DFT results

AuGe12Si16P3 (P1) / r²SCAN shifted to the HSE06 gap / calculated E_onset − E_g 0.41 eV / direct absorption onset at α = 10 μm⁻¹ 1.81 eV / α_dir(589 nm) 18 per μm / ideal solar cell efficiency for a 0.5 μm thick absorber with direct absorption only 10.0 %
rhombohedral LiPaSb2S6 (R3, no. 146) / r²SCAN+rVV10 / electron effective mass 22.00 m_0
tetragonal Sr2MgPt4Zn3 (P-4m2, no. 115) / r2SCAN / shortest Pt–Zn bond length 2.53 Å / shortest Mg–Pt bond length 2.62 Å / shortest Sr–Zn bond length 3.25 Å
trigonal FrLa(SeO4)2 (P-3, no. 147) / r²SCAN+SOC / spin splitting of the valence band 0.00 meV / spin-splitting parameter α of the valence band 0.00 eV Å / conduction-band spin splitting 0.00 meV / conduction-band spin-splitting constant α 0.00 eV Å
SnP2O6 (C2221) / r2SCAN / E_f -2.11 eV per atom
orthorhombic HfZr5Ru6 (Immm, no. 71) / r2SCAN / unscreened Drude plasma energy 4.53 eV / lowest bare plasma energy over all polarisations 4.43 eV / first (lowest) plasmon energy 12.32 eV / solar energy absorption of an opaque layer 45 % / light transmittance τ_v of a 10 nm layer 22 % / spectral width of the hyperbolic regime 0.00 eV
tetragonal SrZn2Al6 (P4/mmm, no. 123) / r2SCAN (remark: metallic, and in good metals electrons carry most of the heat) / Pugh's ratio B/G 2.27 / longitudinal sound velocity v_L 5.45 km/s / v_t 2.87 km/s / Debye sound velocity v_D 3.21 km/s / Debye temperature θ_D 362 K / lower limit of lattice thermal conductivity 0.89 W m-1 K-1
monoclinic Ba4LaRu3O12 (C2/m, no. 12), 99Ru Mössbauer parameters / r2SCAN / site-averaged isomer shift δ_IS (rel. to Ru metal) -0.12 mm/s